Simulation summary

wurtzite AlN [P63mc, hexagonal], complex of a Ga-for-Al substitution and a vacancy on the N sublattice (GaAl–VN), charge +2, spin 1/2, about Cs symmetry, nucleus: Al with 3 N at 1.82 Å, 3.63 Å from the atom with the most spin | PBEsol on HSE06 geometries | ²⁷Al quadrupolar coupling constant 27.0 MHz | spin-up minus spin-down electron count in the atom's Voronoi cell 0.064 electrons
alpha-Al2O3 [R-3c, rhombohedral], Ca-for-Al substitution (CaAl), charge 0, spin 1/2, about C1 symmetry, nucleus: Al with 6 O at 1.84 to 2.00 Å, 1.87 Å from the atom with the most spin | PBEsol on HSE06 geometries (remark: the sign means little, as η is near 1) | ²⁷Al quadrupolar coupling constant -2.20 MHz